Computed values

* YAuIn2 (P4/mmm): r2SCAN volume-normalised absorption cross-section of a small spherical particle in water over 400–700 nm 15 μm²/μm³, volume-normalised absorption cross-section of a small spherical particle in water over 700–1350 nm 4.1 μm²/μm³
* Y8SiSe3S3 (R-3m): r2SCAN volume-normalised absorption cross-section of a small spherical particle in water over 400–700 nm 30 μm²/μm³, volume-normalised absorption cross-section of a small spherical particle in water over 700–1350 nm 11 μm²/μm³
* Ta7Mo (Cmmm): r2SCAN volume-normalised absorption cross-section of a small spherical particle in water over 400–700 nm 15 μm²/μm³, volume-normalised absorption cross-section of a small spherical particle in water over 700–1350 nm 5.2 μm²/μm³
* Co2Pd2AsP (P4mm): r2SCAN volume-normalised absorption cross-section of a small spherical particle in water over 400–700 nm 14 μm²/μm³, volume-normalised absorption cross-section of a small spherical particle in water over 700–1350 nm 5.2 μm²/μm³
* Ca2Pt2AsP (Pmc21): r2SCAN volume-normalised absorption cross-section of a small spherical particle in water over 400–700 nm 9.5 μm²/μm³, volume-normalised absorption cross-section of a small spherical particle in water over 700–1350 nm 1.4 μm²/μm³
* SnVSe2 (P-6m2): r2SCAN volume-normalised absorption cross-section of a small spherical particle in water over 400–700 nm 17 μm²/μm³, volume-normalised absorption cross-section of a small spherical particle in water over 700–1350 nm 6.0 μm²/μm³
* CuAgAu4Zn2 (R-3m): r2SCAN volume-normalised absorption cross-section of a small spherical particle in water over 400–700 nm 28 μm²/μm³, volume-normalised absorption cross-section of a small spherical particle in water over 700–1350 nm 0.59 μm²/μm³
* BiHfTe (R-3m): r2SCAN+rVV10 volume-normalised absorption cross-section of a small spherical particle in water over 400–700 nm 22 μm²/μm³, volume-normalised absorption cross-section of a small spherical particle in water over 700–1350 nm 5.3 μm²/μm³
* Ca3Ag2Ge4 (C2/m): r2SCAN volume-normalised absorption cross-section of a small spherical particle in water over 400–700 nm 16 μm²/μm³, volume-normalised absorption cross-section of a small spherical particle in water over 700–1350 nm 6.9 μm²/μm³
* Sr2Au2Zn3 (C2/m): r2SCAN volume-normalised absorption cross-section of a small spherical particle in water over 400–700 nm 23 μm²/μm³, volume-normalised absorption cross-section of a small spherical particle in water over 700–1350 nm 5.3 μm²/μm³
* CaPd8Pt4 (I4/mmm): r2SCAN volume-normalised absorption cross-section of a small spherical particle in water over 400–700 nm 16 μm²/μm³, volume-normalised absorption cross-section of a small spherical particle in water over 700–1350 nm 3.3 μm²/μm³
* PrCd2 (P6/mmm): r2SCAN volume-normalised absorption cross-section of a small spherical particle in water over 400–700 nm 17 μm²/μm³, volume-normalised absorption cross-section of a small spherical particle in water over 700–1350 nm 5.9 μm²/μm³
* Zr2GaSi (Amm2): r2SCAN volume-normalised absorption cross-section of a small spherical particle in water over 400–700 nm 14 μm²/μm³, volume-normalised absorption cross-section of a small spherical particle in water over 700–1350 nm 5.8 μm²/μm³
* Sc6BiP2Se3 (C2/m): r2SCAN volume-normalised absorption cross-section of a small spherical particle in water over 400–700 nm 14 μm²/μm³, volume-normalised absorption cross-section of a small spherical particle in water over 700–1350 nm 12 μm²/μm³
* Pd6CuAl2 (P42/mnm): r2SCAN volume-normalised absorption cross-section of a small spherical particle in water over 400–700 nm 21 μm²/μm³, volume-normalised absorption cross-section of a small spherical particle in water over 700–1350 nm 5.1 μm²/μm³
* Pd15PtSn4 (P4/mmm): r2SCAN volume-normalised absorption cross-section of a small spherical particle in water over 400–700 nm 15 μm²/μm³, volume-normalised absorption cross-section of a small spherical particle in water over 700–1350 nm 3.5 μm²/μm³
* MgAu2Sb (P4/mmm): r2SCAN volume-normalised absorption cross-section of a small spherical particle in water over 400–700 nm 9.4 μm²/μm³, volume-normalised absorption cross-section of a small spherical particle in water over 700–1350 nm 4.2 μm²/μm³
* Sr2Pt4CuGe3 (P-4m2): r2SCAN volume-normalised absorption cross-section of a small spherical particle in water over 400–700 nm 25 μm²/μm³, volume-normalised absorption cross-section of a small spherical particle in water over 700–1350 nm 6.7 μm²/μm³
* Y2Pd5Cu2Zn (P4/mbm): r2SCAN volume-normalised absorption cross-section of a small spherical particle in water over 400–700 nm 17 μm²/μm³, volume-normalised absorption cross-section of a small spherical particle in water over 700–1350 nm 4.5 μm²/μm³
* Mo2PdPt3 (Pmm2): r2SCAN volume-normalised absorption cross-section of a small spherical particle in water over 400–700 nm 7.1 μm²/μm³, volume-normalised absorption cross-section of a small spherical particle in water over 700–1350 nm 3.2 μm²/μm³
* YbPdIn4 (Cmcm): r2SCAN volume-normalised absorption cross-section of a small spherical particle in water over 400–700 nm 14 μm²/μm³, volume-normalised absorption cross-section of a small spherical particle in water over 700–1350 nm 3.8 μm²/μm³
* Pd7In5 (C2/m): r2SCAN volume-normalised absorption cross-section of a small spherical particle in water over 400–700 nm 28 μm²/μm³, volume-normalised absorption cross-section of a small spherical particle in water over 700–1350 nm 4.6 μm²/μm³
* SrPtSb (P63/mmc): r2SCAN+rVV10 volume-normalised absorption cross-section of a small spherical particle in water over 400–700 nm 25 μm²/μm³, volume-normalised absorption cross-section of a small spherical particle in water over 700–1350 nm 6.5 μm²/μm³
* HfMnGa2 (P4/mmm): r2SCAN volume-normalised absorption cross-section of a small spherical particle in water over 400–700 nm 14 μm²/μm³, volume-normalised absorption cross-section of a small spherical particle in water over 700–1350 nm 4.9 μm²/μm³
* Cu3Au-type Ni3In: r2SCAN volume-normalised absorption cross-section of a small spherical particle in water over 400–700 nm 22 μm²/μm³, volume-normalised absorption cross-section of a small spherical particle in water over 700–1350 nm 3.4 μm²/μm³
* Y3RhPt2AlSn2 (Amm2): r2SCAN volume-normalised absorption cross-section of a small spherical particle in water over 400–700 nm 12 μm²/μm³, volume-normalised absorption cross-section of a small spherical particle in water over 700–1350 nm 6.0 μm²/μm³
* Zr2Pt9Ag (P4/mmm): r2SCAN volume-normalised absorption cross-section of a small spherical particle in water over 400–700 nm 10 μm²/μm³, volume-normalised absorption cross-section of a small spherical particle in water over 700–1350 nm 3.8 μm²/μm³
* Ca2MgPd3Sb4 (P-4m2): r2SCAN volume-normalised absorption cross-section of a small spherical particle in water over 400–700 nm 17 μm²/μm³, volume-normalised absorption cross-section of a small spherical particle in water over 700–1350 nm 9.1 μm²/μm³
* K8PbTe6 (I-42m): r2SCAN+rVV10 volume-normalised absorption cross-section of a small spherical particle in water over 400–700 nm 6.2 μm²/μm³, volume-normalised absorption cross-section of a small spherical particle in water over 700–1350 nm 13 μm²/μm³
* Ti4MnIr5 (P4/mmm): r2SCAN volume-normalised absorption cross-section of a small spherical particle in water over 400–700 nm 8.2 μm²/μm³, volume-normalised absorption cross-section of a small spherical particle in water over 700–1350 nm 5.5 μm²/μm³
* SrYSi3 (Cmcm): r2SCAN volume-normalised absorption cross-section of a small spherical particle in water over 400–700 nm 19 μm²/μm³, volume-normalised absorption cross-section of a small spherical particle in water over 700–1350 nm 5.3 μm²/μm³
* Y4AlGe8 (Pmm2): r2SCAN volume-normalised absorption cross-section of a small spherical particle in water over 400–700 nm 15 μm²/μm³, volume-normalised absorption cross-section of a small spherical particle in water over 700–1350 nm 4.0 μm²/μm³